DFT results

Q: What does r2SCAN meta-GGA give for monoclinic Zn2RhF8 in C2/m, #12?
A: The shear modulus is 26.1 GPa, the Young's modulus is 70.5 GPa, the Poisson ratio is 0.35, the density is 4.87 g/cm³, the hydrostatic bulk modulus is 76.9 GPa and the universal anisotropy index is 1.6.

Task: estimate the r²SCAN+rVV10 result for Pd5BiSe2 in I4/mmm.
Answer: shear modulus 19.4 GPa, Young's modulus 51.5 GPa, Poisson ratio 0.32, density 9.88 g/cm³, hydrostatic bulk modulus 47.2 GPa and universal anisotropy index 0.97

Q: What does r2SCAN meta-GGA give for Mg6PdAu in I4/mmm?
A: The shear modulus is 29.2 GPa, the Young's modulus is 74.7 GPa, the Poisson ratio is 0.28, the density is 4.85 g/cm³, the hydrostatic bulk modulus is 52.9 GPa and the universal anisotropy index is 4.9.

Task: estimate the r2SCAN meta-GGA result for monoclinic Pt3Ga4 in C2/m, #12.
Answer: shear modulus 28.5 GPa, Young's modulus 77.5 GPa, Poisson ratio 0.36, density 11.4 g/cm³, hydrostatic bulk modulus 91.1 GPa and universal anisotropy index 1.2

Task: estimate the r²SCAN+rVV10 result for tetragonal La2Pt2Te in P4/mbm, #127.
Answer: shear modulus 23.1 GPa, Young's modulus 63.8 GPa, Poisson ratio 0.38, density 10.6 g/cm³, hydrostatic bulk modulus 88.7 GPa and universal anisotropy index 1.7

Q: What does r2SCAN meta-GGA give for cubic La6Al2N in Fm-3m, #225?
A: The shear modulus is 21.1 GPa, the Young's modulus is 54.1 GPa, the Poisson ratio is 0.28, the density is 5.77 g/cm³, the hydrostatic bulk modulus is 41.9 GPa and the universal anisotropy index is 0.55.

Q: What does r²SCAN+rVV10 give for orthorhombic Cs5GeP3 in Pnma, #62?
A: The shear modulus is 8.3 GPa, the Young's modulus is 21.8 GPa, the Poisson ratio is 0.31, the density is 4.22 g/cm³, the hydrostatic bulk modulus is 18.4 GPa and the universal anisotropy index is 0.26.

Q: What does r2SCAN meta-GGA give for orthorhombic TiNb3B4 in Pmm2, #25?
A: The shear modulus is 206 GPa, the Young's modulus is 488 GPa, the Poisson ratio is 0.19, the density is 6.85 g/cm³, the hydrostatic bulk modulus is 259 GPa and the universal anisotropy index is 0.08.

Q: What does r2SCAN meta-GGA give for tetragonal ScHfAs2 in I41/amd, #141?
A: The shear modulus is 71.2 GPa, the Young's modulus is 176 GPa, the Poisson ratio is 0.24, the density is 7.76 g/cm³, the hydrostatic bulk modulus is 113 GPa and the universal anisotropy index is 0.87.

Q: What does r2SCAN meta-GGA give for cubic TaNi2Zn in Fm-3m, #225?
A: The shear modulus is 57.0 GPa, the Young's modulus is 157 GPa, the Poisson ratio is 0.37, the density is 11.8 g/cm³, the hydrostatic bulk modulus is 209 GPa and the universal anisotropy index is 1.9.

Q: What does r2SCAN meta-GGA give for tetragonal SrRh4Ge6 in I-42m, #121?
A: The shear modulus is 59.6 GPa, the Young's modulus is 156 GPa, the Poisson ratio is 0.31, the density is 7.89 g/cm³, the hydrostatic bulk modulus is 133 GPa and the universal anisotropy index is 1.9.

Task: estimate the r²SCAN+rVV10 result for tetragonal Ag2MgTiSe4 in I-4, #82.
Answer: shear modulus 9.5 GPa, Young's modulus 27.0 GPa, Poisson ratio 0.42, density 4.89 g/cm³, hydrostatic bulk modulus 54.4 GPa and universal anisotropy index 0.29

Task: estimate the r2SCAN meta-GGA result for Ca6IrZn in Amm2.
Answer: shear modulus 13.8 GPa, Young's modulus 35.3 GPa, Poisson ratio 0.28, density 3.26 g/cm³, hydrostatic bulk modulus 25.8 GPa and universal anisotropy index 0.74

Task: estimate the r²SCAN+rVV10 result for Zr(HPO4)2·H2O in P21/c.
Answer: shear modulus 26.1 GPa, Young's modulus 57.4 GPa, Poisson ratio 0.10, density 2.92 g/cm³, hydrostatic bulk modulus 23.7 GPa and universal anisotropy index 1.5
As measured, it has a density of 2.72 g/cm³ (α).

Q: What does r2SCAN meta-GGA give for orthorhombic YNiAl4 in Cmcm, #63?
A: The shear modulus is 66.8 GPa, the Young's modulus is 164 GPa, the Poisson ratio is 0.23, the density is 4.15 g/cm³, the hydrostatic bulk modulus is 99.8 GPa and the universal anisotropy index is 0.29.

Task: estimate the r2SCAN meta-GGA result for orthorhombic La2RhPdGe4 in Amm2, #38.
Answer: shear modulus 40.9 GPa, Young's modulus 108 GPa, Poisson ratio 0.32, density 7.73 g/cm³, hydrostatic bulk modulus 101 GPa and universal anisotropy index 0.23